DFT results

When Hf4Mn2Fe3Co3 (space group R-3m, #166) is calculated with HSE06 hybrid DFT, the net magnetic moment μ is 1.1 μB/atom.
When BaSrCo4O8 (space group P-3, #147) (-3% [0001] uniaxial strain) is calculated with r2SCAN meta-GGA, the net magnetic moment μ is 0.0 μB/atom.
When TaMnGa (space group I4mm) is calculated with WC, the net magnetic moment μ is 0.2 μB/atom.
We ran r2SCAN meta-GGA on LaCrO4 (space group I41/a) (spins ferromagnetic) and found that its net magnetic moment μ is 0.2 μB/atom.
We ran DFT (PBEsol) on IrNi5 (space group C2/m, #12) (+0.8% [001] uniaxial strain) and found that its net magnetic moment μ is 0.5 μB/atom.
When beta-MnNi is calculated with DFT (PBEsol), the net magnetic moment μ is 0.0 μB/atom.
When RhPt6Ag3 (space group P3m1, #156) is calculated with r2SCAN meta-GGA, the net magnetic moment μ is 0.2 μB/atom.
When FeSnAl (space group I4mm) is calculated with r2SCAN meta-GGA, the net magnetic moment μ is 0.3 μB/atom.
We ran DFT-LDA on CsReCl6 (space group R-3m) (at 1 GPa) and found that its net magnetic moment μ is 0.3 μB/atom.
When Fe2Co5Ni (space group I4/mmm, #139) (-3% [001] uniaxial strain) is calculated with BEEF-vdW, the net magnetic moment μ is 1.8 μB/atom.
We ran N12 on MgFe2O3 (space group Immm) and found that its net magnetic moment μ is 1.3 μB/atom.
We ran SOGGA11 on Fe5CoSi2 (space group P-4m2, #115) and found that its net magnetic moment μ is 1.2 μB/atom.